First-principles data

Compound & Symmetry & System & Theory & Result \\
\hline
AuAlI4 & #12 & 3 GPa & PBE+D3(BJ) & volume 29.5 Å³/atom \\
MnCoPtNi & Pmmm & - & MS2 & net magnetic moment 1.56 μB/atom \\
BaPbHf2O6 & #25 & - & MACE-MPA-0+D3(BJ) (machine-learned potential) & shear modulus (Hill average) 84.08 GPa; Young's modulus (Hill average) 214.8 GPa; Poisson's ratio (Hill average) 0.277; longitudinal speed of sound in a polycrystal 5.470 km/s; transverse speed of sound in a polycrystal 3.036 km/s; elastic Debye temperature 412.7 K \\
Y2Sc3N5 & #166 & - & SevenNet-l3i5 (machine-learned potential) & bulk modulus 175 GPa \\